rev-vdW-DF2 predicts that a bilayer of GaSe-type GaInS2 (S-In-Ga-S from the bottom) on HfSe2 in AbC BaaB stacking (site letters run upward, cations lowercase and anions uppercase, layers constrained to equal in-plane lattice constants) (remark: not checked against measurements) has a theoretical band gap of 0.48 eV.
r2SCAN+rVV10 gives the band of the Hf-N stretch of N bonded to two C and Hf (mixed with the rock of CH3 bonded to N; symmetric N-C stretch of CH3 bonded to N; one mode per cell) at the reacting site before the step O-H* + (O)2Hf(C5H5)(NMe2)* → (O)3Hf(C5H5)* + HNMe2 (earlier: HfCp(NMe2)3 binds at O-H and loses NMe2 as HNMe2, then the grafted group loses NMe2 as HNMe2 to another O-H) on amorphous SiO2 with a surface OH density of 4.1 nm⁻² (A_cell = 1.5 nm²) (remark: such values missed their lab check in r2SCAN+rVV10; one small patch, and a learned potential made the glass) a harmonic wavenumber of 550 cm-1 and a harmonic wavenumber with D in place of H of 488 cm-1.
transition-state theory on ωB97M-V//r2SCAN+rVV10 gives the ligand transfer F* + SOCl2 → Cl* + SOFCl, which hands Cl to the added Zr atom (originally bonded to 6 F) on β-ZrF4(100) with one added ZrF4 unit (1.54 nm² cell) (remark: r2SCAN+rVV10 missed its lab check on barriers; a higher saddle may lie on the way; the barrier may be largely the molecule's release from another site) a log10 of the rate of crossing the barrier in s⁻¹ (from the gas at 1 Torr, per free site, 150 °C) of -3.7, a log10 of the rate of crossing the barrier in s⁻¹ (from the gas at 1 Torr, per free site, 250 °C) of -2.9, a log10 of the rate of crossing the barrier in s⁻¹ (from the gas at 1 Torr, per free site, 350 °C) of -2.3, a log10 of the rate constant of crossing the barrier in s⁻¹ (from the adsorbed state, 150 °C) of -3.2, a log10 of the rate constant of crossing the barrier in s⁻¹ (from the adsorbed state, 250 °C) of -0.1 and a log10 of the rate constant of crossing the barrier in s⁻¹ (from the adsorbed state, 350 °C) of 2.0.
optB88-vdW//rev-vdW-DF2 gives the AlH(CH3)2* → AlH(CH3)* + CH3* step on a mixed Al/Sc-terminated Al3Sc(111) slab carrying 8.6 co-adsorbed Cl per nm² (lateral cell area: 1.16 nm²) (remark: the same calculation in rev-vdW-DF2 missed its lab check on clean surfaces' barriers) an activation barrier from the adsorbed reactant of 1.25 eV.
r2SCAN+rVV10 gives polar orthorhombic (Pca21) HfO2 with Y on 12.5% of the cation sites and compensating vacancies on 3.12% of the O sites ((111) film at +2% biaxial strain, one quasi-random Hf28Y4O62 cell, uniform polarization reversal with the polar and spacer layers swapping roles) (remark: this method missed its lab check; real films switch at far lower fields) an intrinsic coercive field from the path's steepest slope (forward) of 4.0 MV/cm and an intrinsic coercive field from the path's steepest slope (backward) of 1.0 MV/cm.
PBEsol ΔSCF on r2SCAN+rVV10 geometries gives a surface O atom (bonded to 2 La, and to C of the adsorbate; 0.9 Å above the adsorbate-free surface's top heavy atom) beside intact adsorbed HCOOH on bare (0001)-oriented slab of hexagonal La2O3 (areal coverage of 0.83 per square nanometer) (remark: its lab check passed, but had no case like this; the substrate's O line converged slowly; at best metastable, as a reacted form is lower; a bond of the surface opens; a little less sure, as it converged slowly) a core-level O 1s binding-energy shift (relative to the substrate's own line) of 1.87 eV.
rev-vdW-DF2 gives HCl on H-precovered (11.5 nm⁻²) Ni-terminated δ-Ni2Si(100), b<a<c (lateral cell area: 1.05 nm²) (remark: an adsorbed state may be short-lived) a shortest bond from adsorbate Cl to surface Ni of 2.40 Å and a Cl-H bond length within the adsorbate of 1.30 Å.
LC-ωPBE-D3(BJ)/SMD//B3LYP-D4 with no outer waters gives the aqueous equilibrium [VO2(OH)2]⁻ + C6H8O7 ⇌ [VO(C6H5O7)(OH)(H2O)]⁻ + H2O (ligand, in any protonation state: citrate) (remark: not checked against measurements, and ωB97M-V/SMD's mean absolute error on binding constants is 9.3 log units) a log10 of the equilibrium constant at 25 °C of 3.7.
r2SCAN+rVV10 gives (benzene)(1,3-cyclohexadiene)ruthenium adsorbed on bare RuAl(110) (coverage 1.00 per nm², intact) (remark: partly dissociated, with a bond stretched by over 18%; at best metastable, as a reacted form is lower in r2SCAN+rVV10) a largest change in C-H bond length on adsorption of 0.016 Å.
HSE06 at r2SCAN's lattice gives As on B's site next to interstitial H in cubic BAs (space group F-43m) (charge -1, C3v symmetry, local vibrational mode: the 2nd highest of 2, a bend or wag of H across its bond to As, 2-fold degenerate) a harmonic wavenumber (64-site cell, one k-point) of 995 cm-1.
DD-r2SCAN predicts that the (H_{i}–C_{O}) defect complex in HfZrO4 (space group Pc) (at an O site coordinated by 2 Hf and 1 Zr (mean distance 2.11 Å), magnetic moment 1 μB in charge state +2 and 0 μB in charge state +1, metastable configuration in charge state +1) (remark: it has rearranged away from the named sites; one charge is never the lowest (negative U); such values missed their lab check) has a vertical emission energy if radiative (electron capture at charge +2) of 2.43 eV and a vertical photoionization energy (electron release from charge +1) of 4.69 eV.
r2SCAN meta-GGA predicts that a Ga dangling bond (backed by three N) near the interface of Si3N4 on GaN(1-100) (0.6 Å into the GaN from interface 1) (remark: one site in one model; shallow levels aren't counted) has a stable charge across the gap of GaN of 1 e.
G0W0 from r2SCAN + r2SCAN relaxation energies gives the Pd_{In} defect in InAl3As4 (space group P-43m) (ordered alloy) (remark: less sure for a partly filled d or f shell; a charge may not be stable; an unsure finite-size correction; not converged with the cell's size; not checked against measurements) a transition level above valence band (-2/-3) of 2.28 eV.
PBEsol ΔSCF on r2SCAN geometries predicts that the (H_{i}–In_{Ge}) defect complex in Ge (at the measured lattice, charge 0, atom: Ge with 1 H at 1.57 Å and 3 Ge at 2.43 Å, 1.6 Å from the defect) (remark: such values missed their lab check; one k-point can split like atoms by about 0.3 eV) has a core-level Ge 2p binding-energy shift (relative to the perfect crystal) of 0.21 eV.
DFT (PBEsol) gives lithium- and tantalum-codoped wurtzite GaN, with 4.17% and 4.17% of cation sites occupied, respectively (zero stress, single Ga44Li2Ta2N48 SQS, homogeneous polarization switching via the nonpolar h-BN-like phase) (remark: the same calculation in r2SCAN+rVV10 missed its lab check; real films switch at far lower fields) an intrinsic coercive field from the path's steepest slope (forward) of 32.0 MV/cm and an intrinsic coercive field from the path's steepest slope (backward) of 29.9 MV/cm.
HSE06 on r2SCAN geometries predicts that an O atom (bonded to 3 In and 1 Zn at 2.02 to 2.24 Å) in amorphous 2:1:2 indium-gallium-zinc oxide (quenched structure 6, no defects) (remark: such values missed their lab check; a learned potential made the glass) has a quadrupole coupling C_Q of ¹⁷O of 2.60 MHz.
DLPNO-CCSD(T)/CBS//B3LYP-D4 plus ωB97M-V/SMD solvation with no outer waters and a literature proton hydration energy gives the aqueous-phase deprotonation step [MoO2(C2H3O2)(C2H4O2)(OH)(H2O)] → [MoO3(C2H3O2)(C2H4O2)]⁻ + H2O + H⁺ (ligand, in any protonation state: acetate) (remark: the same calculation in ωB97M-V/SMD missed its lab check; the method's mean absolute error on like measurements is 4.4 log units) a pKa at 25 °C of -0.5.
HSE06 hybrid DFT predicts that the (H_{i}–Sc_{Ga}) defect complex in GaN (ground-state structure at each charge state q) (remark: not checked against measurements) has a lowest principal value of the elastic dipole (positive if it expands the crystal) (charge -1, Fermi level at the valence band top) of 9.7 eV, a middle principal value of the elastic dipole (positive if it expands the crystal) (charge -1, Fermi level at the valence band top) of 10.4 eV and a highest principal value of the elastic dipole (positive if it expands the crystal) (charge -1, Fermi level at the valence band top) of 13.2 eV.
LC-ωPBE-D3(BJ)/SMD//B3LYP-D4 gives F⁻ attack on an AlCl2(H2O)-OAl(OH)2(H2O) cluster representing Al2O3 with Al–O bond rupture in aqueous medium (3 extra explicit H2O, [etchant] = 1 M, incoming ligand coordinates to the metal first) (remark: this method missed its lab check; the change with temperature is unreliable; the metal has fewer neighbors than in many solids, so may react far more easily than its film; the metal may hold too few waters; ωB97M-V's barriers on metals are below measured ones; forms with a further bridge, which can be much lower, were left out) a log10 of the Eyring rate per bond in s⁻¹ (80 °C, 1 mol/L of etchant) of 6.1.
harmonic transition-state theory on rev-vdW-DF2 gives CH3CH2I* → CH2CH2I* + H* on Ir(111) with 2.5 nm⁻² of preadsorbed N,N'-dimethylacetamidinate (1.61 nm² cell, Me-amd: N,N'-dimethylacetamidinate) (remark: this method missed its lab check on clean surfaces' barriers) a log10 of the forward rate constant in s⁻¹ (200 °C) of 5.0, a log10 of the forward rate constant in s⁻¹ (300 °C) of 6.3, a log10 of the forward rate constant in s⁻¹ (400 °C) of 7.2, a log10 of the backward rate constant in s⁻¹ (300 °C, per site at unit coverages) of 5.0 and a log10 of the reaction probability per collision from the gas (300 °C, if the layer doesn't block it) of -3.7.
RPBE//rev-vdW-DF2 gives the reaction Ru(tmm)(CO)3* → Ru(CH2C(CH)CH2)(CO)3* + H* on Ru(10-15) precovered with 2.4 tmm per nm² (1.69 nm² cell, tmm: trimethylenemethane) (remark: a ligand is bound by another atom than usual; the barrier may be far too high, as the path may not begin at the reactant's lowest pose; the reactant is unbound in this method, so this means little) an activation barrier from the adsorbed reactant of 0.86 eV.
collision-limit rate theory on ωB97M-V//ωB97X-D3(BJ) gives the homogeneous gas-phase protolytic reaction between TaH3Cl2 and H2 producing TaH4Cl and HCl (remark: this method missed its lab check on rates; no saddle was found, and the real rate may be far lower) a log10 of an upper bound on the reaction probability per collision (100 °C, high-pressure limit) of -25.7, a log10 of an upper bound on the reaction probability per collision (200 °C, high-pressure limit) of -20.1, a log10 of an upper bound on the reaction probability per collision (300 °C, high-pressure limit) of -16.4 and a log10 of an upper bound on the reaction probability per collision (400 °C, high-pressure limit) of -13.8.
r2SCAN on r2SCAN+rVV10 geometries predicts that the reaction Hf-O + H2 → Hf-H + H-O of one molecule with one Hf-O bond in amorphous HfAl2O5 (mean over 3 typical bonds) (remark: barely checked against measurements; a learned potential made the glass; probably about 0.2 eV too low, to judge by coupled cluster on molecules; the search is unsure in glasses with a metal; at some sites the attacked bond doesn't fully break) has a transition-state energy (relative to the free gas and the empty glass) of 2.50 eV.
HSE06 hybrid DFT gives the Pt_{Zn} defect in ZnO (neutral off-site Pt, 2 unpaired electrons) an on-site force constant of Pt (softest direction) of 7.9 eV/Å², an on-site force constant of Pt (intermediate direction) of 9.7 eV/Å² and an on-site force constant of Pt (stiffest direction) of 14.5 eV/Å².